Within VASP (mBJ), a 2H-SiC voltage-blocking layer 7 µm thick with 1e16 cm-3 doping (remark: an upper limit) is found to have a log10 of the tunneling current at the breakdown voltage of -20 A/cm².

a doped AlAs layer (d = 1.1 µm, N = 1·10¹⁵ cm⁻³) was studied in band-to-band tunnelling in the simulated diode, from HSE06-matched PBE bands (remark: an upper limit), where its log10 of the tunneling current at the breakdown voltage equals -20 A/cm².

Within Band-to-band tunnelling model with HSE06 gap and PBE momentum matrix elements, lonsdaleite-structure carbon 10 microns thick with 1 × 10¹⁶ dopants per cm³ (remark: an upper limit) is found to have a log10 of the tunneling current at the breakdown voltage of -20 A/cm².

20 µm of 2H-Al3GaN4, doped to 4e15 cm⁻³ was studied in Band-to-band tunnelling model with HSE06 gap and PBE momentum matrix elements, where its log10 of the tunneling current at the breakdown voltage equals -14.7 A/cm².

5-µm-thick zinc-blende BP doped at 1 × 10¹⁷ cm⁻³ was studied in VASP (PBE) (remark: an upper limit), where its log10 of the tunneling current at the breakdown voltage equals -20 A/cm².

40 um 3C-AlGaN2 with 2E15/cm3 doping was studied in Band-to-band tunnelling model with HSE06 gap and PBE momentum matrix elements (remark: an upper limit), where its log10 of the tunneling current at the breakdown voltage equals -20 A/cm².

a doped Ga2AsP layer (d = 0.95 µm, N = 1·10¹⁵ cm⁻³) was studied in VASP (mBJ) (remark: an upper limit), where its log10 of the tunneling current at the breakdown voltage equals -20 A/cm².

a doped (GeSi)(Si) layer (d = 1.6 µm, N = 2·10¹⁵ cm⁻³) was studied in VASP (mBJ) (remark: an upper limit), where its log10 of the tunneling current at the breakdown voltage equals -20 A/cm².

Within Band-to-band tunnelling model with HSE06 gap and PBE momentum matrix elements, a 2H-AlGa3N4 voltage-blocking layer 20 µm thick with 2.4e16 cm-3 doping is found to have a log10 of the tunneling current at the breakdown voltage of -13.2 A/cm².

Within VASP (mBJ), a doped AlGaAs2 layer (d = 0.95 µm, N = 1·10¹⁵ cm⁻³) (remark: an upper limit) is found to have a log10 of the tunneling current at the breakdown voltage of -20 A/cm².